Simulation summary

Na3Y2PuO6 [C2/m] by r²SCAN → volume 14.2 Å³/atom
C12H28N2O4Pd [P-1] by r2SCAN+rVV10 shifted to the HSE06 gap → refractive index at long wavelengths 1.60, electronic permittivity 2.54, refractive index at 589 nm 1.61, birefringence at long wavelengths 0.125, birefringence at 589 nm 0.139, Abbe number 44
In1 Ni1 S2 [No. 9] by r²SCAN → elastic constant (C46) -2.9 GPa
Au3 Ga2 Y1 [No. 12] by r²SCAN → resistivity times mean free path along worst axis 30.3 ×10⁻¹⁶ Ω m²
Ta5Ge3 [I4/mcm] by r²SCAN → interband ε2 (3 eV) 17, interband ε2 (5 eV) 12
Gd1 Rb2 S4 Y1 [No. 164] by r2SCAN+rVV10 → electron density of states mass 1.2 m_e, effective density of conduction states at 300 K 3.3e+19 per cm³, distance to the next conduction band of its spin 0.03 eV, hole mass 1.2 m_e, hole density of states mass 3.0 m_e, effective density of valence states at 300 K 1.3e+20 per cm³
Ir1 Rh1 Si4 Y2 [No. 38], 193Ir Mössbauer effect by r²SCAN → isomer shift against Ir metal (Ir) 1.08 mm/s
Al2 Au7 Zn2 [No. 44] by r²SCAN → electrons per atom (filled shells, Au 5d) 9.7, band centre from the Fermi level (filled shells, Au 5d) -5.14 eV, electrons per atom (filled shells, Zn 3d) 10, band centre from the Fermi level (filled shells, Zn 3d) -7.88 eV, electrons per atom (filled shells, Al 3p) 2.7, band centre from the Fermi level (filled shells, Al 3p) -4.55 eV